Computed values

Formula  Symmetry  Theory  Remark  ΔH_mix relative to BaLaNSe (Pca21) and SrLaNSe (Pca21) [meV per atom]
BaSr3La4N4Se4  P1  sX-LDA  doubtful: it includes the strain energy of another functional's geometry  8.709